- L10 NiCu: PBE (remark: doubtful) DOS near E_F (about ±0.2 eV) 1.208 states/eV per atom
- C15 LaNi₂ [Fd-3m, #227]: r2SCAN DOS near E_F (about ±0.2 eV) 0.557 states/eV per atom
- tetra-auricupride (AuCu), (001) plane strained biaxially by +0.5%: PBEsol+D3(BJ) DOS near E_F (about ±0.2 eV) 0.306 states/eV per atom, average v_F 10.93 10⁵ m/s, total energy per atom referenced to zero strain 0.262 meV/atom, average in-plane stress (σ_xx + σ_yy)/2 (tensile > 0) 0.727 GPa
- B2 MgY [Pm-3m]: LDA DOS near E_F (about ±0.2 eV) 1.214 states/eV per atom, average v_F 2.940 10⁵ m/s, intraband plasma frequency ω_p (isotropic average) 3.641 eV, ρ_0λ averaged over transport directions 12.00 10⁻¹⁶ Ω m²
- IrCu [P-6m2]: PBEsol DOS near E_F (about ±0.2 eV) 1.196 states/eV per atom, average v_F 2.999 10⁵ m/s, Hill shear modulus 96.29 GPa, Young's modulus E in the Hill approximation 257.9 GPa, C11 468.7 GPa, C12 226.5 GPa
- nickeline (NiAs), at a pressure of 4 GPa: PBEsol DOS near E_F (about ±0.2 eV) 0.529 states/eV per atom, average v_F 5.990 10⁵ m/s, Hill shear modulus 56.60 GPa, Young's modulus E in the Hill approximation 153.1 GPa, C11 234.8 GPa, C12 155.3 GPa
- 211 MAX phase Ti₂AlC, under biaxial strain of +3% in the (0001) plane, other dimensions fixed: LDA DOS near E_F (about ±0.2 eV) 0.332 states/eV per atom
- breithauptite (NiSb) [P63/mmc]: PBEsol DOS near E_F (about ±0.2 eV) 0.513 states/eV per atom, average v_F 6.595 10⁵ m/s, Hill shear modulus 56.98 GPa, Young's modulus E in the Hill approximation 149.0 GPa, C11 196.0 GPa, C12 105.2 GPa
- C15 HfW₂, uniaxial strain ∥ [111]: +1%: PBE DOS near E_F (about ±0.2 eV) 0.434 states/eV per atom, total energy per atom referenced to zero strain 1.512 meV/atom, applied uniaxial stress (σ > 0 for tension) 2.687 GPa
- tetragonal Cu₂As [P4/nmm, #129]: r2SCAN DOS near E_F (about ±0.2 eV) 0.324 states/eV per atom
- TiNi2Sn [Fm-3m], at 4 GPa: LDA DOS near E_F (about ±0.2 eV) 0.610 states/eV per atom, average v_F 3.244 10⁵ m/s
- Hf2ZrC2N [I4mm]: TPSS DOS near E_F (about ±0.2 eV) 0.199 states/eV per atom